DFT results

HSE06 run on Zr₄In₂AlGa [Cmmm], (001) biaxial strain, ε = -2% (remark: doubtful) finished: energy relative to the unstrained cell = 12.10 meV/atom
LDA run on TaSe2 [P-6m2], +4.5% biaxial strain in the (0001) plane finished: theoretical band gap = 0.00 eV [experimental value: unstrained TaSe2 (2H, P63/mmc): band gap 0 eV (a metal, no gap)]
optB88-vdW run on In₅Ga₂As₂Sb₅ [R3m], at 3 GPa finished: density of states within about 0.4 eV of the Fermi level = 0.056 states/eV per atom
r2SCAN run on Pb₂CoSbO₆ [Fm3̄m] (remark: doubtful: the cells may be in different spin or electronic states, so their differences needn't come from the stated change) finished: volume = 12.6 Å³ per atom
SCAN+rVV10 run on V₃NbCo₂ [P4/mmm] finished: theoretical band gap = 0.00 eV
PBEsol run on PtAgSn6 [R-3] (remark: without LO-TO splitting) finished: top optical phonon = 176 cm⁻¹
PBEsol run on Ag3In5 [Pmmm] finished: energy of formation = 0.03 eV per atom
LDA run on C₄Cl₆ [C2/m] finished: theoretical band gap = 4.17 eV
M06-SX run on InBiV₂O₈ [I4̄] finished: theoretical band gap = 3.29 eV
HSE06 run on AgNa₂Cl₃ [P3̄m1] finished: volume = 22.3 Å³ per atom
SevenNet-l3i5 (machine-learned potential) run on RuRhCo₂Al₄ [I4/mmm] finished: volume = 12.6 Å³ per atom
r2SCAN run on BaS [Pm-3m], at 3 GPa (remark: doubtful) finished: hole mass (harmonic mean over directions) = 0.465 m_e